Computed values

| compound | space group | case | functional | volume per atom [Å3/atom] |
|---|---|---|---|---|
| In2Ga4AlN7 | Imm2 | - | DFT-PBEsol | 12.3 |
| ordered Mg0.75Zn0.25O | #156 | +1% uniaxial strain along [0001] | BLYP | 12.7 |